Simulation summary

| compound | symmetry | method | result |
|---|---|---|---|
| Cu3SbSe4 | No. 31 | r²SCAN | plasma frequency 1.00 eV; root-mean-square Fermi velocity 1.87 ×10⁵ m/s; ρλ 98.0 ×10⁻¹⁶ Ω m²; smallest intraband plasma frequency 0.82 eV; largest principal plasma frequency 1.18 eV; electrical resistivity times electron mean free path (ρ·λ) for transport along the best axis 73.7 ×10⁻¹⁶ Ω m² |
| Y2NiAlSi | No. 44 | r²SCAN | imaginary part of the dielectric constant due to interband transitions at 0.5 eV 52; imaginary part of the dielectric constant due to interband transitions at 0.75 eV 51; imaginary part of the dielectric constant due to interband transitions at 1 eV 38; imaginary part of the dielectric constant due to interband transitions at 1.25 eV 28; imaginary part of the dielectric constant due to interband transitions at 1.5 eV 23; imaginary part of the dielectric constant due to interband transitions at 2 eV 16 |
| HfZrC2 | R-3m | r²SCAN | Hf 5d PDOS at E_F (states/eV/Hf atom) 0.071; Zr 4d PDOS at E_F (states/eV/Zr atom) 0.084; C 2p PDOS at E_F (states/eV/C atom) 0.16 |
| Na9AcSi4S12 | No. 5 | r²SCAN | volume per atom 22.3 A^3/atom |
| orthorhombic K2Co2(SO4)3 | - | r²SCAN+U shifted to the HSE06 gap | direct absorption onset at α = 1 μm⁻¹ 5.28 eV; computed absorption onset relative to the band gap 0.57 eV; direct absorption onset at α = 10 μm⁻¹ 6.88 eV; optical absorption coefficient for vertical transitions at a wavelength of 589 nm 0.00 per μm; η_max of an ideal 0.5 μm thick solar cell (direct transitions only) 0.0 % |
| ZrIrSn | No. 216 | r²SCAN | σ_abs/V for a small spherical nanoparticle in water at λ = 400–700 nm 5.4 μm²/μm³; σ_abs/V for a small spherical nanoparticle in water at λ = 700–1350 nm 9.0 μm²/μm³ |
| Sc4AsS3 | No. 65 | r²SCAN | σ_abs/V for a small spherical nanoparticle in water at λ = 400–700 nm 24 μm²/μm³; σ_abs/V for a small spherical nanoparticle in water at λ = 700–1350 nm 20 μm²/μm³ |
| Ba3Pd3Zn8 | No. 71 | r²SCAN | number of electrons in occupied 5p states per Ba atom 6.0; centre of gravity of the occupied Ba 5p states with respect to the Fermi energy -13.95 eV; number of electrons in occupied 4d states per Pd atom 9.6; centre of gravity of the occupied Pd 4d states with respect to the Fermi energy -3.05 eV; number of electrons in occupied 3d states per Zn atom 10; centre of gravity of the occupied Zn 3d states with respect to the Fermi energy -7.49 eV |
| Rb3Dy2BiTe6 | No. 12 | r²SCAN+rVV10 shifted to the HSE06 gap | refractive index n for 589 nm light polarised normal to (001) 2.78; refractive index for 589 nm light polarised parallel to the b-axis 3.15; index of refraction along a at a wavelength of 589 nm 3.15 |
| CuTa2(P2O7)3 | No. 14 | r²SCAN+U | Cu magnetic moment 0.81 μB |
| YRuF6 | No. 148 | r²SCAN | spin splitting between the valence band edges 0.43 eV; CBM offset between the two spin channels 1.40 eV |
| Na3US4 | No. 65 | r²SCAN | energy above the convex hull 27 meV/atom; cohesive energy 4.13 eV per atom; crystal density 3.99 g/cc; heat of formation with spin-orbit effects included -1.581 eV per atom |